Simulation summary

[harmonic transition-state theory on r2SCAN+rVV10//rev-vdW-DF2] reaction Al(Me-amd)(CH3)* → Al(CH3)* + Me-amd* on Ru(10-11), Me-amd: N,N'-dimethylacetamidinate (remark: the same calculation in rev-vdW-DF2 missed its lab check on barriers): 200 °C forward rate constant, log10(k/s⁻¹) = 9.4, 300 °C forward rate constant, log10(k/s⁻¹) = 10.0, 400 °C forward rate constant, log10(k/s⁻¹) = 10.4, log₁₀(k_−1/s⁻¹), reverse step, per site with θ = 1 for each reacting adsorbate, T = 300 °C = 6.3
[harmonic transition-state theory on r2SCAN+rVV10//rev-vdW-DF2] elementary step SiH3Br* + * → SiH3* + Br* on Mo(110) (remark: the same calculation in rev-vdW-DF2 missed its lab check on barriers; it probably has a faster way to split; no saddle, as the path falls straight to the products): 200 °C forward rate constant, log10(k/s⁻¹) = 11.3, 300 °C forward rate constant, log10(k/s⁻¹) = 11.5, 400 °C forward rate constant, log10(k/s⁻¹) = 11.7, log₁₀(k_−1/s⁻¹), reverse step, per site with θ = 1 for each reacting adsorbate, T = 300 °C = 0.5, log10 of the reaction probability per gas-surface collision at 300 °C = 0.0
[harmonic transition-state theory on optB88-vdW//rev-vdW-DF2] H transfer from adsorbed CH3CH2OH to adsorbed acac, giving Hacac* + CH3CH2O*, on Rh(111), Hacac: acetylacetone (enol), acac: acetylacetonate (remark: the same calculation in rev-vdW-DF2 missed its lab check on barriers; a lower minimum lies just before the saddle): log10 of the forward rate coefficient in s⁻¹ per surface site at 200 °C, for unit coverages of the reactants = 11.5, log10 of the forward rate coefficient in s⁻¹ per surface site at 300 °C, for unit coverages of the reactants = 11.5, log10 of the forward rate coefficient in s⁻¹ per surface site at 400 °C, for unit coverages of the reactants = 11.5